Relaxed structures from a DFT study of interstitial H at the threading edge (a-type) dislocation in AlN (P63mc)

They can include metastable forms and reference structures, such as a clean host or a free molecule. Learned potentials proposed many of the starting structures, and made any amorphous part.

The defect in the dipole's cell (Al340HN340, charge -2, net moment 1 μB), relaxed in r2SCAN:
681
Lattice="26.4386 0 -0.0002 1.6211 26.9622 -0.0001 0 0 9.9566" pbc="T T T"
N 8.998 9.064 1.827
N 22.232 16.221 1.825
N 23.655 18.898 1.798
N 22.156 0.126 1.899
N 18.886 0.175 1.902
N 25.465 0.246 1.898
N 2.352 0.426 1.898
N 15.553 0.386 1.901
N 5.667 0.604 1.9
N 12.23 0.598 1.901
N 8.949 0.687 1.902
N 20.545 2.811 1.898
N 23.775 2.816 1.898
N 0.611 2.926 1.899
N 17.303 2.905 1.901
N 3.928 3.1 1.901
N 13.995 3.098 1.903
N 7.287 3.312 1.904
N 10.637 3.321 1.905
N 18.996 5.524 1.897
N 22.168 5.475 1.895
N 25.352 5.51 1.896
N 2.14 5.633 1.901
N 15.792 5.653 1.903
N 5.436 5.85 1.909
N 12.505 5.881 1.912
N 8.98 6.256 1.938
N 20.658 8.195 1.886
N 23.718 8.177 1.886
N 17.622 8.305 1.888
N 26.774 8.257 1.887
N 3.343 8.44 1.886
N 14.642 8.493 1.886
N 6.227 8.729 1.863
N 11.775 8.773 1.862
N 22.202 10.886 1.875
N 25.189 10.921 1.877
N 19.227 10.981 1.877
N 1.703 11.089 1.881
N 16.296 11.179 1.882
N 4.607 11.346 1.878
N 13.392 11.4 1.876
N 7.499 11.61 1.865
N 10.494 11.627 1.864
N 20.74 13.636 1.862
N 23.693 13.579 1.861
N 26.622 13.735 1.872
N 17.842 13.878 1.876
N 3.082 13.995 1.88
N 14.921 14.068 1.876
N 6.005 14.219 1.877
N 11.991 14.25 1.875
N 8.997 14.305 1.875
N 25.133 16.348 1.853
N 19.39 16.583 1.868
N 1.565 16.651 1.876
N 16.448 16.747 1.869
N 4.498 16.86 1.879
N 13.498 16.905 1.877
N 7.487 16.973 1.88
N 10.501 16.986 1.88
N 21.081 19.309 1.914
N 26.413 19.296 1.864
N 18.055 19.416 1.854
N 2.912 19.498 1.877
N 5.926 19.624 1.883
N 15.066 19.562 1.877
N 8.978 19.678 1.884
N 12.034 19.656 1.883
N 24.177 21.774 1.879
N 19.846 21.994 1.854
N 27.449 22.045 1.886
N 4.204 22.213 1.889
N 16.76 22.178 1.874
N 7.371 22.317 1.89
N 10.517 22.345 1.89
N 13.646 22.295 1.887
N 22.12 24.362 1.904
N 25.52 24.512 1.896
N 18.706 24.641 1.894
N 2.42 24.722 1.893
N 5.7 24.888 1.895
N 15.394 24.866 1.893
N 8.939 24.984 1.896
N 12.157 24.978 1.895
H 20.475 21.222 2.11
Al 22.223 17.951 2.439
Al 22.154 1.935 2.475
Al 18.91 1.983 2.476
Al 25.429 2.039 2.477
Al 2.301 2.212 2.479
Al 15.615 2.176 2.479
Al 5.637 2.401 2.48
Al 12.284 2.395 2.48
Al 8.963 2.495 2.48
Al 20.57 4.61 2.48
Al 23.763 4.614 2.48
Al 0.55 4.716 2.482
Al 17.369 4.704 2.481
Al 3.824 4.884 2.485
Al 14.11 4.886 2.485
Al 7.181 5.096 2.507
Al 10.748 5.111 2.504
Al 19.105 7.323 2.483
Al 22.182 7.273 2.482
Al 25.27 7.306 2.484
Al 1.905 7.423 2.488
Al 16.061 7.45 2.487
Al 4.913 7.614 2.491
Al 13.079 7.646 2.49
Al 7.754 7.921 2.495
Al 10.265 7.952 2.501
Al 20.688 9.992 2.48
Al 23.703 9.971 2.48
Al 17.704 10.108 2.482
Al 26.711 10.053 2.483
Al 3.236 10.237 2.484
Al 14.769 10.299 2.482
Al 6.14 10.507 2.481
Al 11.87 10.547 2.481
Al 9.002 10.762 2.48
Al 22.2 12.674 2.472
Al 25.191 12.706 2.476
Al 19.232 12.778 2.475
Al 1.699 12.884 2.48
Al 16.326 12.991 2.476
Al 4.607 13.137 2.481
Al 13.408 13.192 2.479
Al 7.521 13.362 2.484
Al 10.485 13.379 2.483
Al 23.702 15.348 2.463
Al 20.724 15.42 2.464
Al 26.636 15.52 2.474
Al 17.871 15.701 2.468
Al 3.087 15.792 2.479
Al 14.938 15.868 2.474
Al 6.018 15.995 2.483
Al 11.987 16.027 2.481
Al 8.999 16.076 2.483
Al 25.111 18.116 2.459
Al 19.519 18.435 2.456
Al 1.496 18.451 2.474
Al 16.535 18.545 2.463
Al 4.448 18.647 2.479
Al 13.536 18.693 2.476
Al 7.465 18.754 2.481
Al 10.505 18.769 2.48
Al 22.887 20.437 2.455
Al 25.922 21.037 2.455
Al 18.246 21.183 2.458
Al 2.655 21.27 2.469
Al 15.183 21.348 2.469
Al 5.814 21.405 2.475
Al 12.077 21.442 2.476
Al 8.954 21.462 2.477
Al 23.875 23.559 2.459
Al 20.32 23.683 2.468
Al 27.244 23.815 2.466
Al 16.994 23.939 2.467
Al 4.097 23.994 2.472
Al 7.34 24.103 2.475
Al 10.548 24.133 2.475
Al 13.754 24.078 2.472
Al 22.132 26.206 2.468
Al 25.452 26.308 2.471
Al 18.795 26.421 2.471
Al 2.347 26.504 2.474
Al 15.473 26.647 2.476
Al 5.663 26.677 2.475
Al 8.943 26.78 2.476
Al 12.196 26.772 2.476
N 7.72 7.838 4.349
N 9.004 10.731 4.337
N 23.71 15.319 4.339
N 20.705 15.372 4.341
N 22.188 17.916 4.302
N 25.106 18.099 4.326
N 19.45 18.341 4.344
N 22.909 20.552 4.32
N 18.246 21.183 4.345
N 18.907 2.013 4.389
N 22.158 1.962 4.388
N 25.435 2.07 4.387
N 2.305 2.244 4.388
N 15.61 2.208 4.39
N 5.642 2.43 4.394
N 12.277 2.425 4.395
N 8.962 2.52 4.395
N 20.572 4.624 4.385
N 23.766 4.63 4.384
N 0.549 4.736 4.386
N 17.371 4.72 4.387
N 3.822 4.907 4.39
N 14.112 4.907 4.393
N 7.2 5.132 4.398
N 10.733 5.142 4.4
N 19.11 7.317 4.376
N 22.183 7.271 4.376
N 25.268 7.305 4.376
N 1.894 7.417 4.375
N 16.074 7.437 4.375
N 4.884 7.591 4.369
N 13.109 7.617 4.37
N 10.293 7.855 4.351
N 20.686 9.975 4.368
N 23.707 9.957 4.369
N 26.719 10.037 4.37
N 17.696 10.084 4.37
N 3.244 10.216 4.372
N 14.762 10.273 4.371
N 6.146 10.479 4.362
N 11.865 10.515 4.361
N 22.2 12.648 4.358
N 19.215 12.744 4.361
N 25.204 12.684 4.361
N 1.718 12.861 4.368
N 16.306 12.957 4.368
N 4.625 13.113 4.369
N 13.391 13.165 4.367
N 7.53 13.34 4.359
N 10.477 13.356 4.359
N 26.652 15.499 4.358
N 17.842 15.652 4.359
N 3.103 15.768 4.368
N 14.916 15.84 4.365
N 6.029 15.978 4.368
N 11.973 16.008 4.366
N 8.998 16.062 4.367
N 1.499 18.428 4.363
N 16.506 18.524 4.358
N 4.452 18.635 4.371
N 7.465 18.748 4.373
N 13.519 18.68 4.369
N 10.498 18.761 4.372
N 25.939 21.053 4.374
N 2.66 21.276 4.38
N 15.175 21.349 4.371
N 5.814 21.412 4.38
N 12.071 21.445 4.378
N 8.951 21.468 4.379
N 23.88 23.61 4.384
N 20.352 23.687 4.38
N 27.248 23.847 4.383
N 4.1 24.018 4.384
N 16.994 23.968 4.382
N 7.341 24.122 4.384
N 10.547 24.148 4.384
N 13.75 24.097 4.383
N 22.131 26.243 4.391
N 25.459 26.348 4.387
N 2.353 26.539 4.386
N 18.795 26.457 4.385
N 5.668 26.707 4.388
N 15.467 26.68 4.389
N 8.945 26.803 4.389
N 12.192 26.796 4.389
Al 5.425 5.859 4.947
Al 12.524 5.886 4.945
Al 8.993 6.312 4.867
Al 9.001 9.006 4.95
Al 19.381 16.561 4.949
Al 23.571 18.918 4.93
Al 21.021 19.283 4.939
Al 24.161 21.772 4.937
Al 22.151 0.142 4.96
Al 18.88 0.192 4.961
Al 25.461 0.268 4.962
Al 15.56 0.401 4.966
Al 2.35 0.451 4.965
Al 5.668 0.625 4.965
Al 12.237 0.613 4.965
Al 8.954 0.701 4.965
Al 20.544 2.823 4.964
Al 23.774 2.832 4.964
Al 0.609 2.948 4.965
Al 17.303 2.921 4.964
Al 3.926 3.125 4.964
Al 14 3.116 4.964
Al 7.289 3.338 4.958
Al 10.641 3.341 4.959
Al 19.001 5.53 4.965
Al 22.168 5.483 4.966
Al 25.348 5.521 4.965
Al 2.13 5.646 4.962
Al 15.806 5.66 4.961
Al 20.659 8.194 4.968
Al 23.716 8.178 4.968
Al 17.627 8.297 4.968
Al 26.77 8.256 4.97
Al 3.336 8.429 4.971
Al 14.652 8.477 4.969
Al 6.231 8.698 4.963
Al 11.773 8.736 4.963
Al 22.199 10.882 4.967
Al 25.191 10.916 4.969
Al 19.22 10.972 4.967
Al 1.709 11.078 4.971
Al 16.291 11.163 4.967
Al 4.618 11.328 4.97
Al 13.385 11.38 4.968
Al 7.513 11.583 4.968
Al 10.487 11.601 4.968
Al 20.729 13.628 4.962
Al 23.691 13.577 4.964
Al 26.627 13.729 4.967
Al 17.833 13.862 4.96
Al 3.094 13.979 4.968
Al 14.914 14.052 4.966
Al 6.018 14.202 4.971
Al 11.984 14.233 4.969
Al 9 14.291 4.97
Al 22.215 16.231 4.951
Al 25.118 16.353 4.958
Al 1.563 16.636 4.965
Al 16.451 16.736 4.961
Al 4.501 16.846 4.971
Al 13.498 16.893 4.968
Al 7.49 16.964 4.972
Al 10.502 16.978 4.971
Al 26.367 19.277 4.962
Al 18.075 19.396 4.957
Al 2.89 19.485 4.971
Al 5.918 19.619 4.972
Al 15.078 19.551 4.965
Al 8.978 19.675 4.971
Al 12.039 19.65 4.97
Al 19.908 21.897 5.03
Al 27.43 22.05 4.961
Al 4.194 22.221 4.967
Al 16.794 22.169 4.97
Al 7.369 22.324 4.969
Al 10.524 22.348 4.969
Al 13.665 22.294 4.968
Al 22.113 24.383 4.961
Al 25.505 24.532 4.959
Al 18.725 24.643 4.979
Al 2.41 24.743 4.964
Al 5.698 24.906 4.966
Al 15.411 24.874 4.967
Al 8.943 24.997 4.967
Al 12.167 24.987 4.966
N 6.227 8.729 6.842
N 11.775 8.773 6.84
N 8.998 9.064 6.806
N 7.499 11.61 6.843
N 10.494 11.627 6.842
N 20.739 13.634 6.84
N 23.694 13.578 6.84
N 22.235 16.216 6.81
N 25.13 16.355 6.83
N 19.386 16.573 6.84
N 16.447 16.748 6.849
N 23.643 18.919 6.776
N 21.064 19.25 6.836
N 26.408 19.297 6.844
N 18.053 19.411 6.834
N 24.163 21.783 6.844
N 19.846 22.022 6.833
N 22.156 0.13 6.878
N 18.886 0.184 6.88
N 25.465 0.246 6.876
N 2.352 0.425 6.876
N 15.549 0.398 6.879
N 5.667 0.604 6.878
N 12.23 0.599 6.879
N 8.949 0.686 6.88
N 20.546 2.814 6.876
N 23.775 2.817 6.876
N 0.611 2.926 6.877
N 17.302 2.909 6.88
N 3.928 3.1 6.879
N 13.993 3.102 6.881
N 7.287 3.312 6.882
N 10.637 3.322 6.884
N 18.996 5.525 6.875
N 22.169 5.476 6.873
N 25.352 5.51 6.875
N 2.14 5.634 6.88
N 15.792 5.655 6.882
N 5.436 5.85 6.888
N 12.504 5.882 6.89
N 8.98 6.256 6.916
N 20.658 8.196 6.865
N 23.718 8.177 6.865
N 17.622 8.305 6.866
N 26.774 8.258 6.866
N 3.343 8.44 6.864
N 14.642 8.493 6.864
N 22.202 10.886 6.853
N 25.189 10.921 6.855
N 19.226 10.981 6.856
N 1.703 11.09 6.859
N 16.296 11.178 6.86
N 4.607 11.347 6.856
N 13.392 11.4 6.854
N 26.621 13.738 6.85
N 17.841 13.876 6.853
N 3.082 13.996 6.858
N 14.92 14.068 6.855
N 6.005 14.219 6.855
N 11.991 14.25 6.853
N 8.997 14.305 6.853
N 1.564 16.652 6.854
N 4.498 16.86 6.858
N 13.497 16.905 6.855
N 7.487 16.973 6.859
N 10.501 16.986 6.858
N 2.91 19.497 6.856
N 5.925 19.624 6.861
N 15.065 19.56 6.854
N 8.978 19.678 6.863
N 12.033 19.655 6.861
N 27.441 22.043 6.861
N 4.202 22.213 6.866
N 16.766 22.171 6.852
N 7.37 22.316 6.868
N 10.518 22.344 6.867
N 13.65 22.293 6.864
N 22.127 24.375 6.886
N 25.52 24.513 6.875
N 2.419 24.721 6.871
N 18.692 24.681 6.881
N 5.7 24.888 6.873
N 15.395 24.866 6.872
N 8.939 24.984 6.874
N 12.158 24.978 6.873
Al 23.704 15.347 7.445
Al 20.721 15.42 7.444
Al 17.869 15.698 7.449
Al 22.221 17.951 7.424
Al 25.097 18.127 7.44
Al 19.512 18.429 7.449
Al 22.828 20.466 7.439
Al 25.905 21.039 7.435
Al 18.321 21.194 7.431
Al 2.651 21.27 7.445
Al 15.193 21.347 7.449
Al 23.869 23.56 7.441
Al 27.242 23.814 7.444
Al 17.002 23.933 7.443
Al 4.096 23.993 7.45
Al 13.756 24.076 7.45
Al 22.129 26.207 7.449
Al 25.452 26.309 7.449
Al 22.155 1.937 7.454
Al 18.911 1.988 7.455
Al 25.43 2.039 7.455
Al 2.301 2.212 7.457
Al 15.612 2.183 7.458
Al 5.637 2.4 7.458
Al 12.284 2.396 7.458
Al 8.963 2.495 7.458
Al 20.571 4.612 7.458
Al 23.764 4.615 7.458
Al 0.55 4.716 7.46
Al 17.369 4.706 7.46
Al 3.824 4.884 7.464
Al 14.109 4.889 7.464
Al 7.181 5.095 7.486
Al 10.748 5.111 7.482
Al 19.105 7.324 7.462
Al 22.182 7.273 7.46
Al 25.27 7.306 7.462
Al 1.905 7.423 7.466
Al 16.06 7.45 7.465
Al 4.913 7.614 7.469
Al 13.078 7.646 7.468
Al 7.754 7.921 7.474
Al 10.265 7.953 7.479
Al 20.688 9.992 7.458
Al 23.703 9.972 7.458
Al 17.704 10.108 7.46
Al 26.711 10.053 7.462
Al 3.235 10.237 7.462
Al 14.769 10.299 7.46
Al 6.14 10.507 7.459
Al 11.87 10.548 7.459
Al 9.002 10.762 7.458
Al 22.2 12.674 7.451
Al 25.191 12.706 7.455
Al 19.231 12.778 7.453
Al 1.698 12.885 7.458
Al 16.325 12.991 7.454
Al 4.607 13.137 7.46
Al 13.407 13.192 7.457
Al 7.52 13.362 7.463
Al 10.485 13.379 7.462
Al 26.633 15.525 7.452
Al 3.086 15.793 7.458
Al 14.937 15.868 7.454
Al 6.018 15.995 7.462
Al 11.986 16.027 7.46
Al 8.999 16.076 7.462
Al 1.491 18.451 7.454
Al 16.536 18.55 7.45
Al 4.446 18.647 7.458
Al 13.536 18.693 7.455
Al 7.465 18.754 7.459
Al 10.505 18.769 7.458
Al 5.813 21.405 7.452
Al 12.079 21.441 7.453
Al 8.954 21.462 7.455
Al 20.31 23.648 7.452
Al 7.34 24.103 7.453
Al 10.549 24.132 7.453
Al 18.792 26.439 7.459
Al 2.346 26.503 7.452
Al 15.474 26.648 7.453
Al 5.662 26.677 7.453
Al 8.943 26.779 7.454
Al 12.196 26.772 7.454
N 4.884 7.592 9.347
N 13.109 7.617 9.348
N 7.72 7.838 9.328
N 10.293 7.855 9.329
N 20.686 9.975 9.347
N 23.706 9.958 9.347
N 26.718 10.038 9.349
N 17.696 10.083 9.349
N 3.244 10.216 9.35
N 14.762 10.272 9.35
N 6.145 10.479 9.34
N 11.865 10.515 9.339
N 9.004 10.731 9.315
N 22.2 12.649 9.336
N 19.215 12.743 9.339
N 25.202 12.687 9.339
N 1.718 12.86 9.346
N 16.305 12.954 9.346
N 4.624 13.113 9.347
N 13.39 13.164 9.345
N 7.53 13.34 9.338
N 10.477 13.356 9.337
N 23.702 15.328 9.32
N 20.702 15.372 9.32
N 26.652 15.496 9.335
N 17.837 15.642 9.339
N 3.103 15.768 9.347
N 14.915 15.84 9.344
N 6.029 15.978 9.346
N 11.972 16.008 9.345
N 8.998 16.061 9.345
N 22.154 17.952 9.288
N 25.108 18.091 9.306
N 19.428 18.315 9.326
N 1.5 18.428 9.342
N 16.497 18.525 9.342
N 4.453 18.634 9.35
N 13.515 18.68 9.348
N 23.025 20.547 9.278
N 18.184 21.196 9.316
N 18.907 2.012 9.369
N 22.158 1.962 9.367
N 25.435 2.07 9.365
N 2.306 2.245 9.367
N 15.61 2.209 9.37
N 5.642 2.431 9.372
N 12.276 2.427 9.373
N 8.962 2.521 9.373
N 20.573 4.624 9.363
N 23.766 4.63 9.363
N 0.549 4.736 9.364
N 17.371 4.72 9.366
N 3.822 4.908 9.369
N 14.112 4.908 9.371
N 7.2 5.133 9.376
N 10.732 5.143 9.379
N 19.11 7.317 9.355
N 22.184 7.271 9.354
N 25.268 7.305 9.354
N 1.894 7.418 9.353
N 16.074 7.436 9.354
N 7.465 18.747 9.351
N 10.496 18.761 9.351
N 25.974 21.061 9.353
N 2.67 21.277 9.357
N 5.817 21.412 9.358
N 12.064 21.446 9.355
N 15.153 21.352 9.352
N 8.95 21.468 9.357
N 23.888 23.611 9.369
N 20.341 23.682 9.371
N 27.253 23.851 9.362
N 4.102 24.019 9.362
N 16.984 23.976 9.361
N 7.341 24.122 9.362
N 10.545 24.149 9.362
N 13.746 24.099 9.362
N 22.13 26.24 9.373
N 25.461 26.35 9.365
N 2.354 26.542 9.364
N 18.793 26.459 9.374
N 5.668 26.707 9.366
N 15.464 26.684 9.367
N 8.945 26.804 9.367
N 12.191 26.798 9.367
Al 8.993 6.312 9.846
Al 19.968 21.765 9.837
Al 22.151 0.14 9.937
Al 18.88 0.188 9.939
Al 25.462 0.269 9.94
Al 15.559 0.4 9.943
Al 2.351 0.452 9.943
Al 5.669 0.625 9.943
Al 12.236 0.614 9.943
Al 8.953 0.702 9.943
Al 20.544 2.822 9.943
Al 23.774 2.832 9.942
Al 0.609 2.949 9.943
Al 17.303 2.92 9.942
Al 3.926 3.126 9.942
Al 14 3.116 9.942
Al 7.289 3.338 9.936
Al 10.64 3.342 9.937
Al 19.001 5.53 9.943
Al 22.168 5.483 9.944
Al 25.348 5.521 9.943
Al 2.129 5.646 9.94
Al 15.806 5.66 9.939
Al 5.425 5.859 9.925
Al 12.524 5.886 9.923
Al 20.659 8.194 9.946
Al 23.716 8.178 9.946
Al 17.627 8.297 9.947
Al 26.769 8.256 9.948
Al 3.336 8.429 9.949
Al 14.652 8.477 9.948
Al 6.231 8.698 9.941
Al 11.773 8.736 9.941
Al 9.001 9.006 9.928
Al 22.199 10.883 9.945
Al 25.19 10.918 9.947
Al 19.22 10.971 9.945
Al 1.709 11.078 9.949
Al 16.29 11.162 9.945
Al 4.618 11.328 9.948
Al 13.386 11.379 9.946
Al 7.512 11.583 9.947
Al 10.487 11.601 9.947
Al 20.729 13.63 9.94
Al 23.688 13.583 9.941
Al 26.627 13.728 9.945
Al 17.831 13.859 9.939
Al 3.094 13.979 9.947
Al 14.914 14.052 9.944
Al 6.018 14.202 9.949
Al 11.984 14.233 9.948
Al 9 14.291 9.948
Al 22.203 16.256 9.919
Al 25.119 16.352 9.936
Al 1.562 16.636 9.942
Al 19.375 16.561 9.924
Al 16.452 16.738 9.935
Al 4.501 16.846 9.949
Al 13.497 16.893 9.946
Al 7.49 16.964 9.95
Al 10.502 16.978 9.949
Al 23.567 18.919 9.897
Al 26.366 19.279 9.935
Al 18.081 19.411 9.915
Al 20.981 19.422 9.886
Al 2.891 19.486 9.948
Al 15.073 19.555 9.941
Al 8.977 19.675 9.949
Al 12.037 19.651 9.947
Al 24.203 21.77 9.912
Al 27.448 22.055 9.939
Al 4.199 22.223 9.945
Al 16.771 22.176 9.93
Al 7.37 22.324 9.947
Al 10.521 22.349 9.947
Al 13.653 22.297 9.945
Al 22.102 24.37 9.926
Al 25.508 24.534 9.935
Al 18.731 24.627 9.933
Al 2.413 24.746 9.942
Al 5.698 24.907 9.945
Al 15.408 24.878 9.941
Al 8.942 24.998 9.945
Al 12.165 24.99 9.944
Al 5.919 19.619 9.95
